Within r2SCAN, an O atom (bonded to 1 In, 1 Ga and 1 Zn at 1.85 to 2.09 Å) in amorphous InGaZnO4 of low density (4.75 g/cm³) (defect-free, quenched sample 6) (remark: such values missed their lab check; a learned potential made the glass; the sign means little, as η is near 1) is found to have an electric quadrupole coupling constant C_Q of the O-17 nucleus of -4.01 MHz and an electric field gradient asymmetry parameter of 0.97.